4H-SiC (space group P63mc), Pd on C's site, on the 2b site with 4 Si neighbours at a mean 1.88 Å
functional: HSE06
highest stable charge state: 2 e

F_O in low-density a-InGaZnO₄ (4.75 g/cm³), site: O, original neighbors: Ga 1.84 Å, Ga 2.02 Å, In 2.25 Å, Zn 2.35 Å, Fermi level: CBM, reference states: ½F₂ and ½O₂
functional: DD-PBE0
remark: a learned potential made the glass; not checked against measurements; one site in one model
formation energy in charge state +1: -0.03 eV

amorphous In-Zn oxide (In:Zn = 1:5), Zn atom (with a share of the trapped electrons; neighbours O at 1.89, 1.98 and 2.06 Å; nearest metal Zn at 2.46 Å; 2.44 Å from the defect) at interstitial H (charge -1; as a hydroxyl; nearest metals Zn at 2.4 Å, Zn at 2.5 Å, Zn at 2.5 Å, Zn at 2.5 Å and Zn at 2.6 Å)
functional: r2SCAN
remark: a learned potential made the glass; it may ionize in a larger cell; metals trap two of the electrons, and in HSE06 such forms are almost never as stable as charge +1
increase in s-electron count within the atomic sphere relative to the same atom without the defect: 0.09

cyclo[CH(CH₂CH₃)CH₂CH₂CH₂CH₂](ads) on Ru(101̄5)
functional: rev-vdW-DF2
shortest C–Ru bond length between adsorbate and surface: 2.54 Å
shortest H–Ru bond length between adsorbate and surface: 2.00 Å
largest C-C bond length inside the adsorbate: 1.55 Å
r(C–H) within the adsorbate: 1.14 Å

polar orthorhombic hafnium(IV) oxide (space group Pca2₁, No. 29), oxygen-site carbon, charge -1, spin 1/2, on the O site with 4 Hf at a mean 2.18 Å, about C1 symmetry, nucleus: Hf with 6 O at 2.04 to 2.28 Å and 1 C at 2.19 Å, 2.19 Å from the atom with the most spin
functional: r2SCAN on HSE06 geometries
remark: the electron may be partly the host's own
net unpaired spin inside the atomic Voronoi polyhedron: 0.058 electrons

Pb-doped rutile TiO₂ with 2 Pb replacing Ti and 2 O vacancies per 8 formula units, lowest-energy config. found, zero-stress cell, s.g. Cm, ideal-rutile axes a ≤ b, monodomain, const. strain, 0 K
functional: PBEsol
remark: the same calculation in r2SCAN+rVV10 missed its lab check; the rutile cell is probably only metastable; the rutile cell is partly reconstructed; the cell is polar, so this may be a frozen ferroelectric's response; undoped rutile TiO2 comes out much too soft
minimum principal static relative permittivity: 40.0
intermediate principal static dielectric constant: 57.3
ε_static (largest eigenvalue): 70.8

gaseous InI2, name: indium diiodide
functional: ωB97X-D3(BJ)
harmonic vibrational wavenumber (mode 1 of 3, in increasing order): 46 cm⁻¹
harmonic vibrational wavenumber (mode 2 of 3, in increasing order): 183 cm⁻¹
harmonic vibrational wavenumber (mode 3 of 3, in increasing order): 232 cm⁻¹

N(CH₃)₃_ads → CH₃N(CH₂)CH₃_ads + H_ads on aluminum-terminated Al₃Ta(110)
functional: harmonic transition-state theory on optB88-vdW//rev-vdW-DF2
remark: the same calculation in rev-vdW-DF2 missed its lab check on barriers; a lower minimum than the products' lies just after the saddle
log10 of the reverse reaction rate per site in s⁻¹ at unit coverages and 300 °C: 2.0

amorphous In-Ga-Zn oxide (In:Ga:Zn = 5:1:6), O atom (bonded to 2 In and 2 Zn; 2.83 Å from the defect) at interstitial H (charge -1; as a hydroxyl; nearest metals Zn at 2.4 Å, Zn at 2.5 Å, In at 2.6 Å, In at 2.6 Å and In at 3.1 Å)
functional: r2SCAN
remark: such values missed their lab check; a learned potential made the glass; it may ionize in a larger cell; metals trap two of the electrons, and in HSE06 such forms are almost never as stable as charge +1; includes a lasting rearrangement of the glass
¹⁷O QCC (C_Q): -3.68 MHz
asymmetry parameter of the nuclear quadrupole interaction: 0.65

wurtzite AlN co-doped with Mg (16.7% of cation sites) and Ge (16.7% of cation sites), fully relaxed, single Al₃₂Mg₈Ge₈N₄₈ SQS, single domain
functional: LDA
remark: not checked against measurements
piezoelectric coefficient e33: 1.45 C m⁻²
piezoelectric coefficient e31: -0.62 C m⁻²
piezoelectric coefficient e15: -0.37 C m⁻²
piezoelectric modulus e31,f of a laterally clamped film: -1.07 C m⁻²

N on O's site in amorphous Ga2O3, at an O site originally bonded to Ga at 1.85 Å, Ga at 1.85 Å, Ga at 1.96 Å, Fermi level at the conduction band minimum, against ½N2 and ½O2
functional: HSE06
remark: a learned potential made the glass; not checked against measurements, and a related check on crystals missed; a single hole may be bound too weakly; one site in one model
formation energy in charge state 0: 5.04 eV

(NH₂ + H)/Si(100)-(2×1) (one pair per dimer, all NH₂ on one side of the row), surface N atom (bonded to 3 H and Si; donating an H bond to Br, donating an H bond to N; level with the adsorbate-free surface's top heavy atom) beside reacted HBr (split into Br (with no bond to the surface) and H (on N)), adsorption density 0.85 nm⁻²
functional: r2SCAN on r2SCAN+rVV10 geometries
remark: other products may be lower
ground-state q_Bader(N): -1.52 e
atoms-in-molecules (AIM) charge on N with the core vacancy present and its charge counted: -1.45 e